Computed values

Task: estimate the HSE06 result for the (100) surface of KGeF3 in P21/m (13.5 Å film).
Answer: average nearest-neighbor distance 2.011 Å, extent of the slab's atomic coordinates along the surface normal 11.80 Å and minimum nearest-neighbour distance 1.827 Å

Q: What does PBEsol give for InGeGaTe₃(112̄0) in P3m1, no. 156 (4.2 Å film)?
A: The average nearest-neighbor distance is 2.758 Å, the extent of the slab's atomic coordinates along the surface normal is 2.683 Å and the minimum nearest-neighbour distance is 2.671 Å.

Task: estimate the r2SCAN result for YScSn(001) in P4/nmm, no. 129 (8.1 Å film).
Answer: average nearest-neighbor distance 3.131 Å, extent of the slab's atomic coordinates along the surface normal 5.406 Å and minimum nearest-neighbour distance 3.114 Å

Q: What does r2SCAN give for BaSr₂Zn(110) in P4mm, no. 99 (8.5 Å film)?
A: The average nearest-neighbor distance is 3.553 Å, the extent of the slab's atomic coordinates along the surface normal is 5.979 Å and the minimum nearest-neighbour distance is 3.215 Å.

Task: estimate the PBEsol result for RaI₄(100) in P1̄, no. 2 (17.4 Å film).
Answer: average nearest-neighbor distance 3.117 Å, extent of the slab's atomic coordinates along the surface normal 17.49 Å and minimum nearest-neighbour distance 2.858 Å

Task: estimate the r2SCAN result for Sc₈RuCu₂(110) in C2/m, no. 12 (8.9 Å film).
Answer: average nearest-neighbor distance 2.583 Å, extent of the slab's atomic coordinates along the surface normal 8.463 Å and minimum nearest-neighbour distance 2.394 Å

Task: estimate the HSE06 result for CsAc₂F₇(100) in Cmmm, no. 65 (15.5 Å film).
Answer: average nearest-neighbor distance 2.502 Å, extent of the slab's atomic coordinates along the surface normal 14.65 Å and minimum nearest-neighbour distance 2.326 Å

Task: estimate the r2SCAN result for RuNi₂Cu(112̄0) in R3m, no. 160 (6.4 Å film).
Answer: average nearest-neighbor distance 2.405 Å, extent of the slab's atomic coordinates along the surface normal 5.065 Å and minimum nearest-neighbour distance 2.336 Å

Q: What does HSE06 give for RbBS₂(101̄0) in R3̄c, no. 167 (7.6 Å film)?
A: The average nearest-neighbor distance is 2.110 Å, the extent of the slab's atomic coordinates along the surface normal is 6.202 Å and the minimum nearest-neighbour distance is 1.656 Å.

Task: estimate the r2SCAN result for BaNiGa₂(112̄0) in R3̄m, no. 166 (10.4 Å film).
Answer: average nearest-neighbor distance 2.657 Å, extent of the slab's atomic coordinates along the surface normal 9.342 Å and minimum nearest-neighbour distance 2.370 Å

Task: estimate the r2SCAN result for the (010) surface of Ba2Zn2PAsO in Cm (8.1 Å film).
Answer: average nearest-neighbor distance 2.287 Å, extent of the slab's atomic coordinates along the surface normal 6.453 Å and minimum nearest-neighbour distance 1.951 Å

Task: estimate the PBEsol result for the (100) surface of EuIn4 in C2/m (11.1 Å film).
Answer: average nearest-neighbor distance 2.989 Å, extent of the slab's atomic coordinates along the surface normal 10.06 Å and minimum nearest-neighbour distance 2.832 Å

Q: What does r2SCAN give for Hf₃NbAl₂C₂(112̄0) in P3m1, no. 156 (8.0 Å film)?
A: The average nearest-neighbor distance is 2.300 Å, the extent of the slab's atomic coordinates along the surface normal is 6.540 Å and the minimum nearest-neighbour distance is 2.057 Å.

Task: estimate the r2SCAN result for In₂Ga₂BAs₅(100) in I4̄m2, no. 119 (4.0 Å film).
Answer: average nearest-neighbor distance 2.331 Å, extent of the slab's atomic coordinates along the surface normal 4.866 Å and minimum nearest-neighbour distance 1.995 Å

Task: estimate the PBEsol result for a (110)-oriented slab of Zr₂Al₃ (about 9 Å thick ({210} on the underlying cubic axes), with Zn for the outermost Al).
Answer: average nearest-neighbor distance 2.774 Å, separation of the outermost nuclei along the surface normal 8.238 Å and substituent–host NN distance in the slab 2.594 Å

Q: What does HSE06 give for the (110) surface of Ca5S4Se in C2/m (7.6 Å film)?
A: The average nearest-neighbor distance is 2.655 Å, the extent of the slab's atomic coordinates along the surface normal is 6.899 Å and the minimum nearest-neighbour distance is 2.545 Å.